1. cation-anion co-doped m-HfO2 (P21/c), Y on 6.25% of cation sites, H on 3.12% of anion sites, fully relaxed, single Hf30Y2O62H2 SQS: r2SCAN+rVV10 effective coordination number of H 2.9, mean bond length of H 2.115 Å
2. nonpolar orthorhombic Pbcn HfO2 co-doped with 3.12% Sc on the cation sublattice and 1.56% H on the anion sublattice, fully relaxed, single Hf31ScO63H SQS: r2SCAN+rVV10 effective coordination number of H 2.9, mean bond length of H 2.173 Å